Simulation summary

PBE+rVV10L predicts that tetragonal SrZrO2Br2 (space group P4mm) has an average electron effective mass of 0.97 mₑ.
PBEsol+D3 gives orthorhombic Zn7SSe6 (space group Imm2) an average electron effective mass of 0.11 mₑ.